DFT results

Rb2NaNbS4 [Fddd, orthorhombic] by r²SCAN+rVV10 -> density 2.74 g/cm^3, ΔE vs. competing phases 56 meV per atom, atomization energy per atom 4.10 eV/atom
gallium monoxide [Imm2, orthorhombic] by r2SCAN -> net spin moment 0.00 Bohr magnetons per atom